DFT results

## Ga-Zn-O in the amorphous phase (Ga:Zn at. ratio 1:2), Zn atom (bonded to 4 O at 1.93 to 2.11 Å), defect-free quenched configuration #2
LAK on r2SCAN geometries results
remark: such values missed their lab check; a learned potential made the glass
⁶⁷Zn NQCC (C_Q): 22.2 MHz